DFT results

compound	space group	case	theory	remark	result
O-site C near the a-HfO2/a-InGaZnO4 interface	-	within non-crystalline InGaZnO4, 1.0 Å from interface no. 2	TASK	one site in one model; one charge is only metastable; the glass itself may hold the carrier; includes a wider rearrangement of the stack; the same calculation in HSE06 missed its lab check	trap energy E_T − E_V for the +6/+5 transition, with respect to the a-InGaZnO4 valence band 2.78 eV; trap energy E_T − E_V for the +4/+3 transition, with respect to the a-InGaZnO4 valence band 3.46 eV; trap energy E_T − E_V for the +2/+1 transition, with respect to the a-InGaZnO4 valence band 2.82 eV
titanium(IV) carbide	Fm-3m, cubic	gallium impurity atoms dissolved, chemical potentials bounded by the elemental phases or spontaneous vacancy formation, competing compounds not considered	r2SCAN	not checked against measurements	activation energy for interstitial diffusion at equilibrium under Ti-rich conditions, referenced to the most stable site 6.08 eV; activation energy for interstitial diffusion at equilibrium under C-rich conditions, referenced to the most stable site 5.57 eV